- Rh substituting for Al at the Σ5 (310)[001] symmetric tilt grain boundary in CsCl-type RhAl, one antisite atom per 0.84 nm²: PBEsol (remark: not checked against measurements) lowest segregation energy, referenced to a substitutional site in bulk RhAl (negative values favour segregation) -0.95 eV